First-principles data

crystal	symmetry	case	theory	remark	²⁹Si isotropic hyperfine coupling constant [MHz]	anisotropic HF interaction constant b for ²⁹Si (defined by A∥ = a + 2b) [MHz]
wurtzite aluminum nitride	-	Li–Si defect pair (Li(Al)–Si(Al)), charge 0, spin 1/2, about C1 symmetry, nucleus: Si with 4 N at 1.71 to 1.80 Å, part of the defect, 3.78 Å from the atom with the most spin	r2SCAN on HSE06 geometries	the isotropic part lacks core polarization	1.34	-0.24
diamond cubic silicon	Fd-3m	Pt–Sn defect pair (Pt(Si)–Sn(Si)), charge -1, spin 1/2, about C1 symmetry, nucleus: Si with 1 Pt at 2.31 Å and 3 Si at 2.32 to 2.38 Å, 2.31 Å from the atom with the most spin	HSE06 hybrid DFT	sensitive to the k-mesh; rough, as it's sensitive to the k-mesh; the isotropic part lacks core polarization	-80.6	-14.7